Simulation summary

HfO2 (P42/nmc), at 12 GPa; LDA; volume strain εV -4.630 %
tetragonal BaNi2As2 (I4/mmm), at 8 GPa; PBEsol; volume strain εV -8.954 %
α-lithium aluminium oxide, at 3 GPa; PBE; volume strain εV -2.074 %
ordered Hg0.75Cd0.25S0.5Te0.5 (P4/mmm), at 6 GPa; PBE; volume strain εV -8.792 %